Q: What does DFT-PBEsol give for monoclinic YScTa$_{2}$O$_{8}$ in P2, no. 3 (-1.6% [010] uniaxial strain)?
A: The calculated lowest direct bandgap is 4.218 eV.